amorphous mixed oxide of indium, gallium and zinc in the atomic proportions 2:2:1, Ga atom (bonded to 5 O; 3.99 Å from the defect) at interstitial H (charge -1; as H on metal; nearest metals Zn at 1.6 Å, In at 2.0 Å, In at 3.3 Å, Ga at 3.4 Å and In at 3.6 Å)
functional: LAK on r2SCAN geometries
remark: such values missed their lab check; a learned potential made the glass; usually not the lowest form at this charge; includes a lasting rearrangement of the glass
NQCC C_Q for Ga-71: -14.7 MHz

amorphous In-Ga oxide (In:Ga = 1:5), Ga atom (bonded to 4 O; 3.64 Å from the defect) at an O vacancy holding two H (charge +2; as one H on metal and a hydroxyl; the missing O was bonded to 3 Ga; nearest metals Ga at 2.0 Å, Ga at 2.2 Å, Ga at 2.6 Å, Ga at 3.2 Å and Ga at 3.4 Å)
functional: HSE06 on r2SCAN geometries
remark: such values missed their lab check; a learned potential made the glass
NQCC C_Q for Ga-71: 13.1 MHz

a-InGaZnO<sub>4</sub> (cooling rate 270 K/ps), Ga atom (bonded to 5 O at 1.81 to 2.12 Å), quenched, defect-free, sample ID 4
functional: HSE06 on r2SCAN geometries
remark: such values missed their lab check; a learned potential made the glass; the sign means little, as η is near 1
NQCC C_Q for Ga-71: -21.7 MHz

amorphous In-Ga-O with In:Ga = 1:1, Ga atom (bonded to 5 O at 1.88 to 2.13 Å), quenched, defect-free, sample ID 1
functional: r2SCAN
remark: such values missed their lab check; a learned potential made the glass
NQCC C_Q for Ga-71: 12.6 MHz
electric-field-gradient (EFG) asymmetry η: 0.31

amorphous Ga2O3, Ga atom (bonded to 5 O; 3.06 Å from the defect) at interstitial H (charge +1; as a hydroxyl; nearest metals Ga at 2.3 Å, Ga at 2.4 Å, Ga at 2.5 Å, Ga at 2.7 Å and Ga at 3.1 Å)
functional: LAK on r2SCAN geometries
remark: such values missed their lab check; a learned potential made the glass
NQCC C_Q for Ga-71: -18.7 MHz

amorphous mixed oxide of indium, gallium and zinc in the atomic proportions 1:3:2, Ga atom (bonded to 5 O at 1.82 to 2.01 Å), quenched, defect-free, sample ID 3
functional: HSE06 on r2SCAN geometries
remark: such values missed their lab check; a learned potential made the glass
NQCC C_Q for Ga-71: -17.6 MHz

amorphous In-Ga-O with In:Ga = 3:1, Ga atom (bonded to 5 O at 1.82 to 2.06 Å), quenched, defect-free, sample ID 2
functional: HSE06 on r2SCAN geometries
remark: such values missed their lab check; a learned potential made the glass
NQCC C_Q for Ga-71: -18.1 MHz

amorphous Ga-Zn-O with Ga:Zn = 1:2, Ga atom (bonded to 4 O; to 5 O without the defect; 2.36 Å from the defect) at an O vacancy (charge +2; the missing O was bonded to 2 Ga and 2 Zn; nearest metals Zn at 1.6 Å, Zn at 2.1 Å, Ga at 2.4 Å, Ga at 2.9 Å and Zn at 3.1 Å)
functional: LAK on r2SCAN geometries
remark: such values missed their lab check; a learned potential made the glass; includes a lasting rearrangement of the glass
NQCC C_Q for Ga-71: 12.6 MHz

amorphous Ga-Zn oxide (Ga:Zn = 5:1), Ga atom (bonded to 5 O at 1.89 to 1.97 Å) (the lower in coupling of 2 such), defect-free, quenched sample 1
functional: HSE06 on r2SCAN geometries
remark: such values missed their lab check; a learned potential made the glass
NQCC C_Q for Ga-71: 11.7 MHz

amorphous In-Ga-O with In:Ga = 2:1, Ga atom (bonded to 4 O at 1.82 to 1.95 Å), quenched, defect-free, sample ID 2
functional: LAK on r2SCAN geometries
remark: such values missed their lab check; a learned potential made the glass
NQCC C_Q for Ga-71: 25.6 MHz

amorphous mixed oxide of indium, gallium and zinc in the atomic proportions 1:4:1, Ga atom (neighbours O at 1.84, 1.90, 1.94, 1.96 and 2.03 Å; nearest metal Ga at 2.92 Å; 2.51 Å from the defect) at interstitial H (charge +1; as a hydroxyl; nearest metals Ga at 2.5 Å, Ga at 2.5 Å, Ga at 2.7 Å, Ga at 2.7 Å and Ga at 2.8 Å)
functional: HSE06 on r2SCAN geometries
remark: such values missed their lab check; a learned potential made the glass
NQCC C_Q for Ga-71: 16.9 MHz
electric-field-gradient (EFG) asymmetry η: 0.09

amorphous mixed oxide of indium, gallium and zinc in the atomic proportions 1:2:1, Ga atom (bonded to 4 O; 3.73 Å from the defect) at an O vacancy holding two H (charge 0; as two H on metals; the missing O was bonded to 1 In, 2 Ga and 1 Zn; nearest metals Zn at 1.9 Å, Ga at 2.0 Å, In at 2.2 Å, Ga at 3.0 Å and Ga at 3.2 Å)
functional: LAK on r2SCAN geometries
remark: such values missed their lab check; a learned potential made the glass; includes a lasting rearrangement of the glass
NQCC C_Q for Ga-71: 38.8 MHz